At the rev-vdW-DF2 level, the band of the bend of OH bonded to Si (mixed with the bend of OH bonded to Mo; Mo-O stretch of O bonded to Mo; the higher in wavenumber of 2 such; one mode per cell) at the reacting site after the step O-MoOCl3* + H2O → O-MoOCl2(OH)* + HCl (earlier: MoOCl4 binds at O-H and loses Cl as HCl) on OH-terminated α-cristobalite SiO2(101) with 4.9 single Si-OH groups per nm² (lateral cell size 1.6 nm²) (remark: not checked against measurements; the product may have lower forms) shows an IR intensity per cell with the field normal to the surface of 270 km/mol.